When PdTe2Se (P-1) is calculated with r2SCAN+rVV10, the plasma energy ħω_p is 1.80 eV, the √⟨v_F²⟩ is 3.33 ×10⁵ m/s, the interconnect figure of merit ρλ is 54.0 ×10⁻¹⁶ Ω m², the lowest Drude plasma frequency is 1.52 eV, the Drude plasma energy (maximum over directions) is 2.11 eV and the best-axis ρλ is 42.5 ×10⁻¹⁶ Ω m².
When Pd6Cu5S (Immm) is calculated with DFT (r2SCAN), the plasma energy ħω_p is 3.06 eV, the √⟨v_F²⟩ is 3.74 ×10⁵ m/s, the interconnect figure of merit ρλ is 20.5 ×10⁻¹⁶ Ω m², the lowest Drude plasma frequency is 2.84 eV, the Drude plasma energy (maximum over directions) is 3.27 eV and the best-axis ρλ is 18.4 ×10⁻¹⁶ Ω m².
We ran DFT (r2SCAN) on Zr2Cu4As5 (I4/mmm) and found that its plasma energy ħω_p is 3.62 eV, its √⟨v_F²⟩ is 6.11 ×10⁵ m/s, its interconnect figure of merit ρλ is 24.8 ×10⁻¹⁶ Ω m², its lowest Drude plasma frequency is 1.70 eV, its Drude plasma energy (maximum over directions) is 4.27 eV and its best-axis ρλ is 18.4 ×10⁻¹⁶ Ω m².
When Lu5Si3O (I4/mcm) is calculated with DFT (r2SCAN), the plasma energy ħω_p is 2.17 eV, the √⟨v_F²⟩ is 2.75 ×10⁵ m/s, the interconnect figure of merit ρλ is 35.1 ×10⁻¹⁶ Ω m², the lowest Drude plasma frequency is 1.61 eV, the Drude plasma energy (maximum over directions) is 2.40 eV and the best-axis ρλ is 30.8 ×10⁻¹⁶ Ω m².
When Ir3ZnAl2 (P4/mmm) is calculated with DFT (r2SCAN), the plasma energy ħω_p is 5.84 eV, the √⟨v_F²⟩ is 10.4 ×10⁵ m/s, the interconnect figure of merit ρλ is 15.3 ×10⁻¹⁶ Ω m², the lowest Drude plasma frequency is 5.11 eV, the Drude plasma energy (maximum over directions) is 6.17 eV and the best-axis ρλ is 13.7 ×10⁻¹⁶ Ω m².
When LaNi4CuGa2 (R-3m) is calculated with DFT (r2SCAN), the plasma energy ħω_p is 4.29 eV, the √⟨v_F²⟩ is 4.79 ×10⁵ m/s, the interconnect figure of merit ρλ is 13.5 ×10⁻¹⁶ Ω m², the lowest Drude plasma frequency is 3.55 eV, the Drude plasma energy (maximum over directions) is 4.61 eV and the best-axis ρλ is 11.8 ×10⁻¹⁶ Ω m².
We ran DFT (r2SCAN) on Zr2CoSn2 (C2/m) and found that its plasma energy ħω_p is 1.93 eV, its √⟨v_F²⟩ is 2.87 ×10⁵ m/s, its interconnect figure of merit ρλ is 41.0 ×10⁻¹⁶ Ω m², its lowest Drude plasma frequency is 1.61 eV, its Drude plasma energy (maximum over directions) is 2.22 eV and its best-axis ρλ is 32.0 ×10⁻¹⁶ Ω m².
We ran DFT (r2SCAN) on ScTaAl2 (Pmmm) and found that its plasma energy ħω_p is 4.02 eV, its √⟨v_F²⟩ is 4.62 ×10⁵ m/s, its interconnect figure of merit ρλ is 15.3 ×10⁻¹⁶ Ω m², its lowest Drude plasma frequency is 3.85 eV, its Drude plasma energy (maximum over directions) is 4.24 eV and its best-axis ρλ is 15.0 ×10⁻¹⁶ Ω m².
We ran r2SCAN+U on Ca2CuRuO6 (C2) and found that its plasma energy ħω_p is 0.38 eV, its √⟨v_F²⟩ is 1.02 ×10⁵ m/s, its interconnect figure of merit ρλ is 380 ×10⁻¹⁶ Ω m², its lowest Drude plasma frequency is 0.28 eV, its Drude plasma energy (maximum over directions) is 0.45 eV and its best-axis ρλ is 284 ×10⁻¹⁶ Ω m².
When La2Pt6SiSb (Pmmn) is calculated with DFT (r2SCAN), the plasma energy ħω_p is 3.33 eV, the √⟨v_F²⟩ is 4.90 ×10⁵ m/s, the interconnect figure of merit ρλ is 24.6 ×10⁻¹⁶ Ω m², the lowest Drude plasma frequency is 2.69 eV, the Drude plasma energy (maximum over directions) is 3.92 eV and the best-axis ρλ is 21.3 ×10⁻¹⁶ Ω m².
When ScPdZn2 (Fm-3m) is calculated with DFT (r2SCAN), the plasma energy ħω_p is 5.33 eV, the √⟨v_F²⟩ is 6.69 ×10⁵ m/s and the interconnect figure of merit ρλ is 11.8 ×10⁻¹⁶ Ω m².
We ran r2SCAN+rVV10 on PtRh3Te8 (C2/m) and found that its plasma energy ħω_p is 4.52 eV, its √⟨v_F²⟩ is 6.69 ×10⁵ m/s, its interconnect figure of merit ρλ is 17.4 ×10⁻¹⁶ Ω m², its lowest Drude plasma frequency is 3.72 eV, its Drude plasma energy (maximum over directions) is 4.95 eV and its best-axis ρλ is 14.8 ×10⁻¹⁶ Ω m².
When Ni2PtCu (I4/mmm) is calculated with DFT (r2SCAN), the plasma energy ħω_p is 5.36 eV, the √⟨v_F²⟩ is 4.02 ×10⁵ m/s, the interconnect figure of merit ρλ is 9.20 ×10⁻¹⁶ Ω m², the lowest Drude plasma frequency is 5.09 eV, the Drude plasma energy (maximum over directions) is 5.49 eV and the best-axis ρλ is 8.67 ×10⁻¹⁶ Ω m².
When La2Nb2N5 (C2/m) is calculated with DFT (r2SCAN), the plasma energy ħω_p is 2.45 eV, the √⟨v_F²⟩ is 4.41 ×10⁵ m/s, the interconnect figure of merit ρλ is 39.1 ×10⁻¹⁶ Ω m², the lowest Drude plasma frequency is 1.79 eV, the Drude plasma energy (maximum over directions) is 3.30 eV and the best-axis ρλ is 24.0 ×10⁻¹⁶ Ω m².
When Mg2AuZn (P4/mmm) is calculated with DFT (r2SCAN), the plasma energy ħω_p is 8.20 eV, the √⟨v_F²⟩ is 12.6 ×10⁵ m/s, the interconnect figure of merit ρλ is 9.67 ×10⁻¹⁶ Ω m², the lowest Drude plasma frequency is 8.18 eV, the Drude plasma energy (maximum over directions) is 8.25 eV and the best-axis ρλ is 9.53 ×10⁻¹⁶ Ω m².
When Mg4NiSn (Immm) is calculated with DFT (r2SCAN), the plasma energy ħω_p is 3.13 eV, the √⟨v_F²⟩ is 5.62 ×10⁵ m/s, the interconnect figure of merit ρλ is 30.0 ×10⁻¹⁶ Ω m², the lowest Drude plasma frequency is 2.76 eV, the Drude plasma energy (maximum over directions) is 3.62 eV and the best-axis ρλ is 25.4 ×10⁻¹⁶ Ω m².
We ran DFT (r2SCAN) on Sr2Pd2Ga (Immm) and found that its plasma energy ħω_p is 3.84 eV, its √⟨v_F²⟩ is 5.65 ×10⁵ m/s, its interconnect figure of merit ρλ is 21.9 ×10⁻¹⁶ Ω m², its lowest Drude plasma frequency is 1.73 eV, its Drude plasma energy (maximum over directions) is 5.58 eV and its best-axis ρλ is 11.4 ×10⁻¹⁶ Ω m².
When In2AsSe (R-3m) is calculated with DFT (r2SCAN), the plasma energy ħω_p is 5.80 eV, the √⟨v_F²⟩ is 12.5 ×10⁵ m/s, the interconnect figure of merit ρλ is 18.7 ×10⁻¹⁶ Ω m², the lowest Drude plasma frequency is 5.49 eV, the Drude plasma energy (maximum over directions) is 5.95 eV and the best-axis ρλ is 17.8 ×10⁻¹⁶ Ω m².
When Pr3Tl (Pm-3m) is calculated with DFT (r2SCAN), the plasma energy ħω_p is 3.12 eV, the √⟨v_F²⟩ is 3.43 ×10⁵ m/s, the interconnect figure of merit ρλ is 18.9 ×10⁻¹⁶ Ω m² and the current spin polarization is 4 %.
We ran DFT (r2SCAN) on Mg2TaNb3N6 (C2/m) and found that its plasma energy ħω_p is 1.83 eV, its √⟨v_F²⟩ is 3.75 ×10⁵ m/s, its interconnect figure of merit ρλ is 60.7 ×10⁻¹⁶ Ω m², its lowest Drude plasma frequency is 1.40 eV, its Drude plasma energy (maximum over directions) is 2.48 eV and its best-axis ρλ is 37.1 ×10⁻¹⁶ Ω m².
When PrRh3B2 (P6/mmm) is calculated with DFT (r2SCAN), the plasma energy ħω_p is 4.83 eV, the √⟨v_F²⟩ is 4.75 ×10⁵ m/s, the interconnect figure of merit ρλ is 11.1 ×10⁻¹⁶ Ω m², the lowest Drude plasma frequency is 3.25 eV, the Drude plasma energy (maximum over directions) is 7.00 eV and the best-axis ρλ is 5.50 ×10⁻¹⁶ Ω m².
When La4Ag (I4/mmm) is calculated with DFT (r2SCAN), the plasma energy ħω_p is 3.18 eV, the √⟨v_F²⟩ is 3.99 ×10⁵ m/s, the interconnect figure of merit ρλ is 20.8 ×10⁻¹⁶ Ω m², the lowest Drude plasma frequency is 1.87 eV, the Drude plasma energy (maximum over directions) is 3.66 eV and the best-axis ρλ is 15.9 ×10⁻¹⁶ Ω m².
We ran DFT (r2SCAN) on FePd2Pt (P4/mmm) and found that its plasma energy ħω_p is 6.67 eV, its √⟨v_F²⟩ is 6.09 ×10⁵ m/s, its interconnect figure of merit ρλ is 7.61 ×10⁻¹⁶ Ω m², its lowest Drude plasma frequency is 4.56 eV, its Drude plasma energy (maximum over directions) is 7.50 eV and its best-axis ρλ is 5.84 ×10⁻¹⁶ Ω m².
When LaTc2Al2B (P4/mmm) is calculated with DFT (r2SCAN), the plasma energy ħω_p is 3.20 eV, the √⟨v_F²⟩ is 3.57 ×10⁵ m/s, the interconnect figure of merit ρλ is 19.0 ×10⁻¹⁶ Ω m², the lowest Drude plasma frequency is 3.14 eV, the Drude plasma energy (maximum over directions) is 3.23 eV and the best-axis ρλ is 17.1 ×10⁻¹⁶ Ω m².
We ran DFT (r2SCAN) on Sr2CoRu3Si4 (P-4m2) and found that its plasma energy ħω_p is 3.26 eV, its √⟨v_F²⟩ is 3.46 ×10⁵ m/s, its interconnect figure of merit ρλ is 18.2 ×10⁻¹⁶ Ω m², its lowest Drude plasma frequency is 3.04 eV, its Drude plasma energy (maximum over directions) is 3.66 eV and its best-axis ρλ is 15.0 ×10⁻¹⁶ Ω m².
When SrZn2InAl (I4mm) is calculated with DFT (r2SCAN), the plasma energy ħω_p is 5.91 eV, the √⟨v_F²⟩ is 9.38 ×10⁵ m/s, the interconnect figure of merit ρλ is 13.5 ×10⁻¹⁶ Ω m², the lowest Drude plasma frequency is 5.73 eV, the Drude plasma energy (maximum over directions) is 6.23 eV and the best-axis ρλ is 13.0 ×10⁻¹⁶ Ω m².
When Mg3Ag2Zn9 (Immm) is calculated with DFT (r2SCAN), the plasma energy ħω_p is 6.28 eV, the √⟨v_F²⟩ is 9.35 ×10⁵ m/s, the interconnect figure of merit ρλ is 12.5 ×10⁻¹⁶ Ω m², the lowest Drude plasma frequency is 5.89 eV, the Drude plasma energy (maximum over directions) is 6.76 eV and the best-axis ρλ is 10.8 ×10⁻¹⁶ Ω m².
We ran DFT (r2SCAN) on Mn2Ni3As (R-3m) and found that its plasma energy ħω_p is 4.41 eV, its √⟨v_F²⟩ is 5.41 ×10⁵ m/s, its interconnect figure of merit ρλ is 14.4 ×10⁻¹⁶ Ω m², its lowest Drude plasma frequency is 3.42 eV, its Drude plasma energy (maximum over directions) is 5.91 eV and its best-axis ρλ is 8.45 ×10⁻¹⁶ Ω m².
When Ti2MoGa (P4/mmm) is calculated with DFT (r2SCAN), the plasma energy ħω_p is 4.18 eV, the √⟨v_F²⟩ is 4.26 ×10⁵ m/s, the interconnect figure of merit ρλ is 12.5 ×10⁻¹⁶ Ω m², the lowest Drude plasma frequency is 3.42 eV, the Drude plasma energy (maximum over directions) is 4.52 eV and the best-axis ρλ is 10.9 ×10⁻¹⁶ Ω m².
We ran DFT (r2SCAN) on BaAg2P2 (I4/mmm) and found that its plasma energy ħω_p is 2.04 eV, its √⟨v_F²⟩ is 4.97 ×10⁵ m/s, its interconnect figure of merit ρλ is 61.7 ×10⁻¹⁶ Ω m², its lowest Drude plasma frequency is 1.87 eV, its Drude plasma energy (maximum over directions) is 2.12 eV and its best-axis ρλ is 57.4 ×10⁻¹⁶ Ω m².
When Hf4N (Pm-3m) is calculated with DFT (r2SCAN), the plasma energy ħω_p is 4.14 eV, the √⟨v_F²⟩ is 3.72 ×10⁵ m/s and the interconnect figure of merit ρλ is 11.7 ×10⁻¹⁶ Ω m².
When V2Rh6Ir (C2/m) is calculated with DFT (r2SCAN), the plasma energy ħω_p is 3.87 eV, the √⟨v_F²⟩ is 2.81 ×10⁵ m/s, the interconnect figure of merit ρλ is 10.3 ×10⁻¹⁶ Ω m², the lowest Drude plasma frequency is 3.59 eV, the Drude plasma energy (maximum over directions) is 4.11 eV and the best-axis ρλ is 9.33 ×10⁻¹⁶ Ω m².